DFT results

DFT-r2SCAN predicts that Ni2Rh in C2/c has a site moments (Rh) of 0.89 μB.
DFT-r2SCAN predicts that ScCo2Ni4 in I4/mmm has a site moments (Sc) of -0.16 μB, a site moments (Co) of 1.98 μB and a site moments (Ni) of 0.54 μB.
DFT-r2SCAN predicts that Ti3Co4Sn in P4/mmm has a site moments (Co) of 1.34 μB.
DFT-r2SCAN predicts that iron tetraboride in P63/mmc has a site moments (Fe) of 1.23 μB.